The (0001) surface of N4Zr3 [R-3m] was studied in PBEsol, where its surface energy equals 0.9 J/m².
The (121) surface of Ga5In7Sn3Zr5 [I4/m] was studied in r2SCAN, where its surface energy equals 0.9 J/m².
Within r2SCAN, the (122) surface of Ir2Pt3W3 [Amm2] is found to have a surface energy of 2.8 J/m².
The (20-21) surface of C16Si15Ti [P3m1] was studied in r2SCAN (remark: may be polar), where its surface energy equals 3.1 J/m².
Within r2SCAN, the (102) surface of Be2GaGeN5Si [P21] is found to have a surface energy of 2.2 J/m².
The (001) surface of AgTa3 [C2/m] was studied in PBEsol, where its surface energy equals 1.2 J/m².
The (10-1) surface of C2NZr6 [C2/m] was studied in r2SCAN, where its surface energy equals 1.7 J/m².
Within r2SCAN, the (102) surface of Be2HgTe4Zn [I-4] is found to have a surface energy of 0.3 J/m².
The (21-31) surface of CrO12Y6 [R-3] (spin-unpolarized) was studied in r2SCAN, where its surface energy equals 0.8 J/m².
Within r2SCAN+rVV10, the (101) surface of Hg3Na16Te8 [I4/mmm] is found to have a surface energy of 0.3 J/m².
The (100) surface of AlCoLaO6Y [P21] (spin-unpolarized) was studied in r2SCAN, where its surface energy equals 1.7 J/m².
Within r2SCAN, the (001) surface of Co3Ge4Ni [Pm] is found to have a surface energy of 1.9 J/m².